Calculated properties

When Fe5CoMn6 (Immm, orthorhombic) is calculated with DFT (PBEsol) (remark: doubtful), the volume is 10 Å^3/atom. When TiPdZn6 (C2/m, monoclinic) is calculated with DFT (PBEsol), the volume is 14 Å^3/atom. When Zr2Ta2NbRu (C2/m) is calculated with r2SCAN meta-GGA, the volume is 19 Å^3/atom. When V7Co (Pm-3, cubic) is calculated with MACE-MPA-0 (machine-learned potential), the volume is 13 Å^3/atom.